Simulation summary

## hafnon (HfSiO$_{4}$), nitrogen-silicon pair (N$_\text{O}$–Si$_\text{Hf}$), energetically preferred configuration in each charge state
HSE06 hybrid DFT results
remark: not checked against measurements
transition level ε(0/-1) measured from the VBM: 2.49 eV
pressure coefficient of the (0/-1) transition level relative to the valence band maximum: 35 meV/GPa
∂(E$_{CBM}$ − ε(0/-1))/∂P: -11 meV/GPa